When the reaction O-H* + HfCp2Me2 → O-Hf(C5H5)2Me* + CH4 (HfCp2Me2 = bis(cyclopentadienyl)dimethylhafnium) at a full inhibitor layer of butylphosphonic acid (bound by BuPO3H2 + OH* → PC4H10O3* + H2O; 3.4 per nm²), less one molecule per cell, on amorphous SiO2 surface with an OH density of 4.1 nm⁻² (1.45 nm² cell, gas at 10 Pa) is calculated with transition-state theory on HSE06-D3(BJ)//r²SCAN+rVV10 (remark: not checked against measurements; a higher saddle may lie on the way; a spectator ligand has slipped on or left its metal; one patch of a glass that a learned potential made; the slab has a lower form; with estimated vibrations), the log10 of the net rate per site in s⁻¹, ignoring competing reactions (150 °C) is -4.7, the log10 of the net rate per site in s⁻¹, ignoring competing reactions (250 °C) is -4.4 and the log10 of the net rate per site in s⁻¹, ignoring competing reactions (350 °C) is -4.3.